- Ir2Sn in Pnma, No. 62: HSE06 formation energy from the elements -0.1 eV atom⁻¹
- WReS3Se in Cm, sheet, 1 layer: rVV10 formation energy from the elements -0.4 eV atom⁻¹